Task: estimate the HSE06 hybrid DFT result for a substitutional Cl impurity at the C site paired with a substitutional vanadium impurity at the Si site in 4H-CSi (4H polytype, charge 0, spin 1, on the quasi-cubic site of C and the quasi-cubic site of Si, about Cs symmetry, nucleus: Si with 4 C at 1.84 to 1.90 Å, 3.16 Å from the atom with the most spin, mean of 4 alike) (remark: the isotropic part lacks core polarization).
Answer: smallest-magnitude principal value of the ²⁹Si hyperfine tensor -4.87 MHz, intermediate-magnitude principal value of the ²⁹Si hyperfine tensor -5.38 MHz and largest-magnitude principal component of A(²⁹Si) -6.77 MHz

Task: estimate the PBE0-D3(BJ)//ωB97X-D3(BJ) result for the reactant complex (RC) for the ligand-exchange reaction AlH2(C2H5) + BH3 → AlH3 + BH2CH2CH3 in the gas phase (singlet) (remark: not checked against measurements).
Answer: H_rel (298 K, separated reactants as zero) -188.2 kJ/mol

Task: estimate the r2SCAN on r2SCAN+rVV10 geometries result for 2H-phase WS2 (P63/mmc) with 6.25% substitution of F for S (dopant density 2.3×10²¹ cm⁻³) (bulk layered crystal, periodic array of neutral dopants, at the undoped r2SCAN+rVV10 lattice, site symmetry m, no spin-orbit coupling) (remark: not checked against measurements; another form is close in energy, and other methods may prefer it).
Answer: computed mean height above the valence band edge of the majority-spin impurity band in the forbidden gap 0.24 eV, computed lower edge of the majority-spin in-gap impurity band relative to the VBM 0.06 eV, computed highest energy of the dopant-induced gap band in the majority spin channel with respect to the VBM 0.37 eV, degree of filling of the spin-majority impurity band in the forbidden gap 100 %, fraction of the majority-spin in-gap impurity band localized on F 7 % and contribution of the atoms neighboring F to the majority-spin in-gap impurity band 74 %

Task: estimate the LAK on r2SCAN geometries result for a Ga atom (bonded to 4 O; 2.89 Å from the defect) at an O vacancy holding two H (charge 0; as two H on metals; the missing O was bonded to 3 Ga; nearest metals Ga at 2.0 Å, Ga at 2.1 Å, Ga at 2.5 Å, Ga at 3.4 Å and In at 3.5 Å) in amorphous In-Ga oxide (In:Ga = 1:5) (remark: such values missed their lab check; a learned potential made the glass).
Answer: C_Q(⁷¹Ga) -13.5 MHz

Task: estimate the r2SCAN meta-GGA result for vacancy-mediated migration of Y in cubic AlIr [Pm-3m, #221] (on Al's site, paired with a vacancy of Al) (remark: not checked against measurements; the ideal crystal is unstable in this method; activation energies built on it missed their lab check).
Answer: E_m (3D) 2.30 eV and E_saddle,max (solute hops) − E_min (solute–vacancy pair) 2.30 eV

Task: estimate the DD-PBE0 on HSE06 geometries result for Pt_Ga in zinc-blende AsGa [F-43m, #216] (charge -2, spin 1/2, about Cs symmetry, nucleus: Ga with 4 As at 2.42 to 2.47 Å, 3.89 Å from the atom with the most spin).
Answer: spin density integrated over the atom's Voronoi cell 0.019 electrons

Task: estimate the r2SCAN on HSE06 geometries result for the (Mo_In–F_i) defect complex in bixbyite In2O3 (charge 0, spin 1, on the In site with 6 O at a mean 2.19 Å, about C1 symmetry, nucleus: In with 6 O at 2.11 to 2.21 Å, 3.41 Å from the atom with the most spin) (remark: the isotropic part lacks core polarization).
Answer: ¹¹⁵In isotropic hyperfine constant 96.2 MHz and axial hyperfine parameter b for indium-115 (with A∥ = a + 2b) 0.85 MHz

Q: What does rev-vdW-DF2 give for the band of the O-H stretch of OH bonded to Al (2 modes per cell) at the reacting site before the step Al-O-H* + HfCl4 → Al-O-HfCl3* + HCl (earlier: AlMe3 monomer binds at O-H and loses Me as CH4, then H2O replaces the grafted group's Me with OH, releasing CH4 (twice)) on α-cristobalite SiO2(101) surface with 4.9 single silanol groups per nm² (1.6 nm² cell)?
A: The average length of the stretching bonds is 0.967 Å.

Q: What does binary-encounter-Bethe (BEB) theory on G0W0 levels//ωB97X-D3(BJ) give for gaseous Mn(CO)3 (name: tricarbonylmanganese) (remark: not checked against measurements)?
A: The electron collisional ionisation rate coefficient in a Maxwellian plasma with kT_e = 2 eV is 7.8e-16 m³/s, the electron collisional ionisation rate coefficient in a Maxwellian plasma with kT_e = 3 eV is 4e-15 m³/s, the electron collisional ionisation rate coefficient in a Maxwellian plasma with kT_e = 5 eV is 1.9e-14 m³/s and the electron collisional ionisation rate coefficient in a Maxwellian plasma with kT_e = 10 eV is 8.9e-14 m³/s.

Q: What does HSE06 hybrid DFT give for Zr_Al in wurtzite AlN [P63mc, #186] (charge 0, spin 1/2, about Cs symmetry, nucleus: Al with 4 N at 1.87 to 1.92 Å, 3.01 Å from the atom with the most spin) (remark: the isotropic part lacks core polarization)?
A: The principal ²⁷Al hyperfine coupling of smallest magnitude is 27.1 MHz, the intermediate-magnitude principal component of A(²⁷Al) is 27.7 MHz and the ²⁷Al principal hyperfine constant A_ii (largest in magnitude) is 28.8 MHz.

Task: estimate the HSE06 hybrid DFT result for tetragonal (P42/nmc) Hf0.5Zr0.5O2 with Gd on 6.25% of the cation sites, Ge on 3.12% of the cation sites and compensating vacancies on 1.56% of the O sites (stress-free, one quasi-random Zr15Hf14Gd2GeO63 cell) (remark: the same calculation in r2SCAN+rVV10 missed its lab check).
Answer: one third of the trace of the static dielectric tensor at fixed strain 36.5, lowest eigenvalue of the clamped static dielectric tensor 20.6, intermediate principal value of the clamped static dielectric tensor 43.5 and largest principal static relative permittivity ε^S 45.3

Q: What does transition-state theory with Eckart tunneling on ωB97M-V//ωB97X-D3(BJ) give for the gas-phase abstraction RhH(PF3)4 + H → Rh(PF3)4 + H2 (remark: not checked against measurements)?
A: The log₁₀ of the rate coefficient in cm³ molecule⁻¹ s⁻¹ at 100 °C in the high-pressure limit is -11.2, the log₁₀ of the rate coefficient in cm³ molecule⁻¹ s⁻¹ at 200 °C in the high-pressure limit is -11.0, the log₁₀ of the rate coefficient in cm³ molecule⁻¹ s⁻¹ at 300 °C in the high-pressure limit is -10.9 and the log₁₀ of the rate coefficient in cm³ molecule⁻¹ s⁻¹ at 400 °C in the high-pressure limit is -10.7.

Q: What does PBEsol on HSE06 geometries give for Pt_Ga in monoclinic Ga2O3 (charge 0, spin 1/2, on the Ga site with 6 O at a mean 2.00 Å, about C1 symmetry, nucleus: Ga with 6 O at 1.89 to 2.11 Å, 3.1 Å from the atom with the most spin)?
A: The ⁶⁹Ga quadrupole coupling constant is -10.4 MHz and the spin density integrated over the atom's Voronoi cell is 0.001 electrons.

Q: What does r2SCAN-D4/SMD//B3LYP-D4 give for the cleavage by aqueous H3PO4 of the P–O bond in the PSG cluster model PO(OH)2-OPO(OH)2 (3 further explicit waters, etchant at 1 mol/L, associative path) (remark: this method missed its lab check; the change with temperature is unreliable)?
A: The log10(k_Eyring/s⁻¹) per bond at 80 °C with 1 mol/L etchant is -3.6 and the log10(k_Eyring/s⁻¹) per bond at 160 °C with 1 mol/L etchant is -0.6.

Task: estimate the r2SCAN on HSE06 geometries result for Sc_Si in orthorhombic N2OSi2 [Cmc21, #36] (charge +1, spin 1, about C1 symmetry, nucleus: Si with 1 O at 1.61 Å and 3 N at 1.70 to 1.73 Å, 3.36 Å from the atom with the most spin).
Answer: spin density integrated over the atom's Voronoi cell -0.005 electrons

Task: estimate the r2SCAN+rVV10 on rev-vdW-DF2 geometries result for an ordered monolayer of the amine C18H39N (R-NH2 → RNH2*, R = octadecyl) on bare (111)-oriented iridium surface (3.93 molecules per nm², 1 per cell) (remark: this kind of calculation missed its lab check; such changes were mostly too negative).
Answer: Φ_coated − Φ_uncoated -3.15 eV